N12 predicts that Al2MgGeN4 (#121) has a min. optical phonon freq. at Γ (imag. as negative) of 293.2 cm^-1, a mean electronic dielectric constant ε_∞ of 4.673, a zero-frequency electronic refractive index (directional average) of 2.162 and an optical birefringence (extraordinary minus ordinary) of 0.050.
MACE-MPA-0 (machine-learned potential) gives Ag2Au3 (#12) (pressure: 4 GPa) a min. optical phonon freq. at Γ (imag. as negative) of 62.44 cm^-1.